Relaxed structures from a DFT study of these cases:
- the reaction Sn* + DME(g) → Sn(DME)* (DME = 1,2-dimethoxyethane) at a top Sn atom (originally bonded to 5 O and 1 F) on fluorinated rutile SnO2(110), with 9.3 F per nm²
- the reaction Sn(DME)* + 4 F* → Sn vacancy + SnF4(DME)(g) (DME = 1,2-dimethoxyethane) at a top Sn atom (originally bonded to 5 O and 1 F) on fluorinated rutile SnO2(110), with 9.3 F per nm²
- the reaction Sn* + 4 F* → Sn vacancy + SnF4(g) at a top Sn atom (originally bonded to 5 O and 1 F) on fluorinated rutile SnO2(110), with 9.3 F per nm²
- the reaction Sn* + 4 F* + DME(g) → Sn vacancy + SnF4(DME)(g) (DME = 1,2-dimethoxyethane) at a top Sn atom (originally bonded to 5 O and 1 F) on fluorinated rutile SnO2(110), with 9.3 F per nm²
- a top Sn atom (originally bonded to 5 O and 1 F) carrying 1 DME (DME = 1,2-dimethoxyethane) on fluorinated rutile SnO2(110), with 9.3 F per nm²

They can include metastable forms and reference structures, such as a clean host or a free molecule. Learned potentials proposed many of the starting structures, and made any amorphous part.

A slab (C4F24H10O86Sn48), relaxed in r2SCAN+rVV10 with the first 78 atoms held:
172
Lattice="11.7086 0 0 4.0184 10.9974 0 0 0 35" pbc="T T F"
F 2.622 1.834 6.001
F 5.241 3.667 6.001
F 7.865 5.499 6.001
F 10.487 7.33 6.001
F 13.108 9.16 6
F 4.019 10.996 6
F 7.162 0.92 6.77
F 9.783 2.751 6.77
F 12.404 4.586 6.769
F 3.317 6.419 6.77
F 5.939 8.251 6.77
F 8.559 10.085 6.769
Sn 11.705 0.003 7.896
Sn 2.618 1.837 7.897
Sn 5.239 3.67 7.898
Sn 7.86 5.502 7.898
Sn 10.481 7.336 7.897
Sn 13.102 9.168 7.897
O 9.626 0.187 8.003
O 4.697 1.655 8.011
O 12.247 2.02 8.004
O 7.318 3.487 8.01
O 3.159 3.853 8.006
O 9.939 5.321 8.011
O 5.781 5.686 8.006
O 12.56 7.154 8.012
O 8.402 7.519 8.005
O 3.473 8.987 8.01
O 11.023 9.352 8.005
O 6.094 10.82 8.011
Sn 5.851 0.004 8.1
Sn 8.472 1.837 8.101
Sn 11.093 3.67 8.098
Sn 13.714 5.503 8.1
Sn 4.627 7.336 8.1
Sn 7.248 9.169 8.099
O 7.161 0.921 9.353
O 9.782 2.755 9.352
O 12.402 4.587 9.352
O 3.316 6.42 9.352
O 5.937 8.254 9.352
O 8.558 10.087 9.352
O 11.704 0.006 9.982
O 2.617 1.838 9.983
O 5.239 3.671 9.983
O 7.86 5.503 9.983
O 10.481 7.336 9.983
O 13.102 9.17 9.983
Sn 1.308 0.92 11.277
Sn 3.929 2.753 11.277
Sn 6.55 4.586 11.278
Sn 9.171 6.419 11.278
Sn 11.792 8.252 11.277
Sn 14.413 10.085 11.277
O 9.217 0.772 11.363
Sn 7.162 0.921 11.416
O 5.106 1.071 11.364
O 11.839 2.604 11.364
Sn 9.783 2.753 11.415
O 7.727 2.903 11.363
O 2.751 4.437 11.364
Sn 12.404 4.586 11.414
O 10.348 4.736 11.364
O 5.373 6.27 11.362
Sn 3.317 6.42 11.415
O 12.969 6.569 11.362
O 7.994 8.103 11.363
Sn 5.938 8.252 11.415
O 3.882 8.402 11.363
O 10.614 9.936 11.362
Sn 8.559 10.085 11.415
O 6.503 10.235 11.362
O 11.706 0.004 12.594
O 2.618 1.837 12.595
O 5.239 3.671 12.595
O 7.86 5.504 12.595
O 10.482 7.336 12.595
O 13.102 9.169 12.594
O 7.168 0.9 13.473
O 9.764 2.758 13.464
O 12.402 4.592 13.457
O 3.311 6.434 13.456
O 5.924 8.263 13.455
O 8.55 10.082 13.453
O 4.674 1.698 14.497
Sn 0.011 0.005 14.623
O 12.255 1.985 14.632
Sn 5.241 3.663 14.622
Sn 7.871 5.479 14.628
O 8.413 7.441 14.627
Sn 10.468 7.356 14.629
Sn 13.107 9.172 14.62
O 9.655 0.156 14.696
Sn 2.617 1.864 14.653
O 7.297 3.51 14.698
O 3.195 3.844 14.668
O 9.927 5.354 14.7
O 5.809 5.642 14.707
O 12.533 7.191 14.706
O 3.455 9.025 14.702
O 11.069 9.329 14.659
Sn 5.826 0.003 14.8
Sn 8.463 1.822 14.788
Sn 11.088 3.668 14.77
Sn 13.71 5.508 14.775
Sn 4.629 7.33 14.776
Sn 7.263 9.141 14.763
O 6.101 10.866 14.769
O 8.749 9.735 16.033
O 7.122 0.947 16.125
O 9.775 2.753 16.091
O 12.394 4.592 16.074
O 3.319 6.416 16.072
O 5.943 8.25 16.061
O 11.671 0.057 16.687
O 2.36 2.167 16.704
O 5.268 3.604 16.702
O 7.874 5.49 16.703
O 10.473 7.349 16.696
O 13.089 9.21 16.689
F 4.314 0.887 16.752
Sn 1.288 0.969 17.911
Sn 6.529 4.614 17.932
Sn 11.796 8.256 17.908
Sn 14.42 10.098 17.928
Sn 3.977 2.666 17.957
O 5.404 6.279 18.031
Sn 9.156 6.452 17.957
O 12.961 6.615 18.031
O 3.861 8.454 18.017
O 6.485 10.314 17.989
O 9.236 0.76 18.128
O 2.821 4.405 18.113
O 10.332 4.81 18.076
O 8.011 8.095 18.075
Sn 5.95 8.292 18.141
O 10.669 9.958 18.125
Sn 8.567 10.183 18.099
Sn 7.189 0.954 18.241
O 11.821 2.597 18.155
Sn 9.785 2.809 18.173
O 7.705 2.956 18.155
Sn 12.445 4.587 18.151
Sn 3.333 6.419 18.159
O 5.271 1.248 18.791
F 0.005 0.008 19.264
F 2.619 1.789 19.275
F 5.217 3.841 19.289
F 7.847 5.513 19.288
F 10.499 7.385 19.279
F 13.113 9.169 19.263
F 5.875 8.332 20.043
F 8.537 9.961 20.006
F 9.712 2.782 20.091
F 12.395 4.67 20.057
F 3.302 6.531 20.063
O 7.481 0.85 20.429
H 11.155 9.815 20.54
H 7.402 2.896 20.648
C 7.048 2.02 21.179
C 11.336 10.632 21.23
H 5.963 2.006 21.263
H 12.001 7.814 21.381
H 13.47 10.335 21.436
H 13.73 8.056 21.757
H 10.442 10.747 21.843
C 12.582 10.402 22.075
H 7.526 1.987 22.154
C 12.721 8.034 22.179
H 8.713 0.236 22.767
H 12.658 7.239 22.919
O 12.414 9.246 22.858

A slab (C4F24H10O86Sn48), relaxed in r2SCAN+rVV10 with the first 78 atoms held:
172
Lattice="11.7086 0 0 4.0184 10.9974 0 0 0 35" pbc="T T F"
F 2.622 1.834 6.001
F 5.241 3.667 6.001
F 7.865 5.499 6.001
F 10.487 7.33 6.001
F 13.108 9.16 6
F 4.019 10.996 6
F 7.162 0.92 6.77
F 9.783 2.751 6.77
F 12.404 4.586 6.769
F 3.317 6.419 6.77
F 5.939 8.251 6.77
F 8.559 10.085 6.769
Sn 11.705 0.003 7.896
Sn 2.618 1.837 7.897
Sn 5.239 3.67 7.898
Sn 7.86 5.502 7.898
Sn 10.481 7.336 7.897
Sn 13.102 9.168 7.897
O 9.626 0.187 8.003
O 4.697 1.655 8.011
O 12.247 2.02 8.004
O 7.318 3.487 8.01
O 3.159 3.853 8.006
O 9.939 5.321 8.011
O 5.781 5.686 8.006
O 12.56 7.154 8.012
O 8.402 7.519 8.005
O 3.473 8.987 8.01
O 11.023 9.352 8.005
O 6.094 10.82 8.011
Sn 5.851 0.004 8.1
Sn 8.472 1.837 8.101
Sn 11.093 3.67 8.098
Sn 13.714 5.503 8.1
Sn 4.627 7.336 8.1
Sn 7.248 9.169 8.099
O 7.161 0.921 9.353
O 9.782 2.755 9.352
O 12.402 4.587 9.352
O 3.316 6.42 9.352
O 5.937 8.254 9.352
O 8.558 10.087 9.352
O 11.704 0.006 9.982
O 2.617 1.838 9.983
O 5.239 3.671 9.983
O 7.86 5.503 9.983
O 10.481 7.336 9.983
O 13.102 9.17 9.983
Sn 1.308 0.92 11.277
Sn 3.929 2.753 11.277
Sn 6.55 4.586 11.278
Sn 9.171 6.419 11.278
Sn 11.792 8.252 11.277
Sn 14.413 10.085 11.277
O 9.217 0.772 11.363
Sn 7.162 0.921 11.416
O 5.106 1.071 11.364
O 11.839 2.604 11.364
Sn 9.783 2.753 11.415
O 7.727 2.903 11.363
O 2.751 4.437 11.364
Sn 12.404 4.586 11.414
O 10.348 4.736 11.364
O 5.373 6.27 11.362
Sn 3.317 6.42 11.415
O 12.969 6.569 11.362
O 7.994 8.103 11.363
Sn 5.938 8.252 11.415
O 3.882 8.402 11.363
O 10.614 9.936 11.362
Sn 8.559 10.085 11.415
O 6.503 10.235 11.362
O 11.706 0.004 12.594
O 2.618 1.837 12.595
O 5.239 3.671 12.595
O 7.86 5.504 12.595
O 10.482 7.336 12.595
O 13.102 9.169 12.594
O 7.169 0.918 13.454
O 9.781 2.769 13.457
O 12.397 4.592 13.457
O 3.316 6.419 13.456
O 5.949 8.271 13.464
O 8.58 10.064 13.48
O 4.659 1.686 14.445
O 9.7 0.147 14.63
Sn 2.625 1.83 14.619
Sn 5.218 3.67 14.643
Sn 7.862 5.485 14.625
O 5.818 5.659 14.643
Sn 10.479 7.333 14.625
Sn 13.089 9.184 14.626
Sn 4.04 10.978 14.626
O 12.277 1.976 14.705
O 3.16 3.813 14.676
O 9.916 5.345 14.697
O 12.536 7.188 14.706
O 8.425 7.473 14.707
O 3.447 9.007 14.7
O 11.032 9.302 14.671
O 6.084 10.845 14.704
Sn 5.855 0.031 14.815
Sn 8.496 1.808 14.752
O 7.277 3.49 14.766
Sn 11.102 3.663 14.777
Sn 13.714 5.505 14.776
Sn 4.638 7.338 14.766
Sn 7.276 9.171 14.807
O 7.439 0.633 16.038
O 9.78 2.736 16.071
O 12.403 4.577 16.076
O 3.319 6.426 16.067
O 5.934 8.266 16.085
O 8.567 10.124 16.149
O 11.703 0.009 16.705
F 5.503 1.716 16.677
O 2.669 1.787 16.699
O 5.039 4.007 16.691
O 7.868 5.506 16.69
O 10.459 7.346 16.7
O 13.097 9.173 16.691
Sn 1.308 0.932 17.947
Sn 4.008 2.675 17.934
Sn 6.512 4.635 17.889
Sn 11.796 8.234 17.912
Sn 14.399 10.093 17.936
O 7.639 2.921 18.048
Sn 9.165 6.416 17.957
O 12.938 6.578 18.037
Sn 7.056 0.941 18.089
O 11.827 2.558 18.053
Sn 9.754 2.742 18.138
O 2.767 4.353 18.091
O 10.309 4.757 18.055
O 5.395 6.29 18.123
Sn 3.315 6.377 18.141
O 7.991 8.052 18.056
O 3.831 8.436 18.057
O 10.642 9.918 18.141
O 6.482 10.279 18.134
O 9.186 0.727 18.15
Sn 12.413 4.559 18.164
Sn 5.904 8.276 18.175
Sn 8.542 10.053 18.303
O 5.003 1.018 18.788
F 11.686 0.013 19.286
F 2.53 1.89 19.279
F 5.247 3.718 19.255
F 7.846 5.463 19.271
F 10.492 7.342 19.278
F 13.109 9.109 19.27
F 3.272 6.429 20.047
F 9.71 2.772 20.053
F 12.33 4.575 20.068
F 5.913 8.319 20.082
F 8.68 9.679 20.182
O 7.341 1.014 20.285
H 7.215 3.055 20.527
H 11.319 9.965 20.526
H 13.658 10.983 20.866
C 6.909 2.167 21.064
C 11.541 10.834 21.133
H 5.829 2.12 21.192
C 12.943 10.795 21.678
H 10.794 10.886 21.927
H 7.44 2.13 22.009
H 10.97 1.383 22.102
H 13.143 9.787 22.076
O 9.071 0.779 22.676
C 10.433 1.023 22.986
H 10.918 0.116 23.365
H 10.453 1.792 23.754

A slab (C4F24H10O86Sn48), relaxed in r2SCAN+rVV10 with the first 78 atoms held:
172
Lattice="11.7086 0 0 4.0184 10.9974 0 0 0 35" pbc="T T F"
F 2.622 1.834 6.001
F 5.241 3.667 6.001
F 7.865 5.499 6.001
F 10.487 7.33 6.001
F 13.108 9.16 6
F 4.019 10.996 6
F 7.162 0.92 6.77
F 9.783 2.751 6.77
F 12.404 4.586 6.769
F 3.317 6.419 6.77
F 5.939 8.251 6.77
F 8.559 10.085 6.769
Sn 11.705 0.003 7.896
Sn 2.618 1.837 7.897
Sn 5.239 3.67 7.898
Sn 7.86 5.502 7.898
Sn 10.481 7.336 7.897
Sn 13.102 9.168 7.897
O 9.626 0.187 8.003
O 4.697 1.655 8.011
O 12.247 2.02 8.004
O 7.318 3.487 8.01
O 3.159 3.853 8.006
O 9.939 5.321 8.011
O 5.781 5.686 8.006
O 12.56 7.154 8.012
O 8.402 7.519 8.005
O 3.473 8.987 8.01
O 11.023 9.352 8.005
O 6.094 10.82 8.011
Sn 5.851 0.004 8.1
Sn 8.472 1.837 8.101
Sn 11.093 3.67 8.098
Sn 13.714 5.503 8.1
Sn 4.627 7.336 8.1
Sn 7.248 9.169 8.099
O 7.161 0.921 9.353
O 9.782 2.755 9.352
O 12.402 4.587 9.352
O 3.316 6.42 9.352
O 5.937 8.254 9.352
O 8.558 10.087 9.352
O 11.704 0.006 9.982
O 2.617 1.838 9.983
O 5.239 3.671 9.983
O 7.86 5.503 9.983
O 10.481 7.336 9.983
O 13.102 9.17 9.983
Sn 1.308 0.92 11.277
Sn 3.929 2.753 11.277
Sn 6.55 4.586 11.278
Sn 9.171 6.419 11.278
Sn 11.792 8.252 11.277
Sn 14.413 10.085 11.277
O 9.217 0.772 11.363
Sn 7.162 0.921 11.416
O 5.106 1.071 11.364
O 11.839 2.604 11.364
Sn 9.783 2.753 11.415
O 7.727 2.903 11.363
O 2.751 4.437 11.364
Sn 12.404 4.586 11.414
O 10.348 4.736 11.364
O 5.373 6.27 11.362
Sn 3.317 6.42 11.415
O 12.969 6.569 11.362
O 7.994 8.103 11.363
Sn 5.938 8.252 11.415
O 3.882 8.402 11.363
O 10.614 9.936 11.362
Sn 8.559 10.085 11.415
O 6.503 10.235 11.362
O 11.706 0.004 12.594
O 2.618 1.837 12.595
O 5.239 3.671 12.595
O 7.86 5.504 12.595
O 10.482 7.336 12.595
O 13.102 9.169 12.594
O 8.549 10.087 13.45
O 7.163 0.908 13.472
O 9.76 2.76 13.462
O 12.402 4.595 13.454
O 3.31 6.439 13.456
O 5.92 8.267 13.452
O 4.671 1.697 14.525
Sn 0.007 0.007 14.62
O 12.253 1.988 14.63
Sn 5.24 3.664 14.626
Sn 7.867 5.481 14.626
O 8.412 7.444 14.632
Sn 10.47 7.361 14.632
Sn 13.103 9.172 14.626
O 11.067 9.333 14.644
O 9.652 0.156 14.693
Sn 2.613 1.87 14.652
O 7.294 3.51 14.698
O 3.196 3.847 14.659
O 9.925 5.359 14.706
O 5.806 5.644 14.699
O 12.534 7.193 14.702
O 3.451 9.026 14.713
Sn 5.833 0.005 14.799
Sn 8.458 1.821 14.79
Sn 11.088 3.674 14.763
Sn 13.711 5.511 14.773
Sn 4.627 7.33 14.777
Sn 7.259 9.145 14.757
O 6.097 10.871 14.769
O 8.742 9.751 16.022
O 7.13 0.939 16.135
O 9.777 2.754 16.08
O 12.401 4.59 16.068
O 3.318 6.413 16.074
O 5.944 8.245 16.055
O 11.656 0.07 16.68
O 2.365 2.182 16.702
O 5.265 3.614 16.711
O 7.861 5.484 16.698
O 10.481 7.38 16.696
O 13.063 9.221 16.703
F 4.302 0.89 16.799
Sn 1.287 0.976 17.894
Sn 9.154 6.459 17.923
Sn 14.419 10.094 17.918
O 6.465 10.312 17.949
Sn 3.988 2.672 17.971
Sn 6.532 4.612 17.953
O 10.342 4.826 18.019
O 5.404 6.279 18.039
O 12.957 6.627 18.041
Sn 11.785 8.272 17.962
O 3.861 8.454 18.005
O 9.254 0.782 18.139
Sn 9.779 2.845 18.146
O 7.704 2.953 18.149
O 2.818 4.407 18.13
Sn 12.445 4.598 18.146
O 8.006 8.101 18.06
Sn 5.946 8.295 18.136
O 10.643 9.96 18.142
Sn 8.556 10.176 18.081
O 11.819 2.603 18.164
Sn 3.332 6.422 18.163
Sn 7.214 0.943 18.276
O 5.312 1.258 18.81
F 0.007 0.012 19.256
F 2.635 1.773 19.269
F 5.215 3.842 19.306
F 7.862 5.53 19.276
F 10.472 7.341 19.268
F 13.13 9.184 19.276
F 5.871 8.333 20.039
F 8.355 9.993 19.984
F 9.701 2.942 20.063
F 12.363 4.691 20.053
F 3.299 6.541 20.066
O 7.612 0.63 20.46
H 9.67 0.793 20.476
H 5.607 0.427 20.787
C 8.884 0.495 21.15
C 6.501 0.443 21.392
O 11.034 9.101 21.37
H 11.583 7.138 21.456
H 13.018 10.457 21.461
H 8.882 1.179 21.998
H 6.484 1.31 22.06
C 11.14 7.889 22.107
C 10.645 10.168 22.201
H 10.152 7.549 22.437
H 9.657 9.985 22.649
H 11.785 8.025 22.983
H 11.365 10.278 23.026
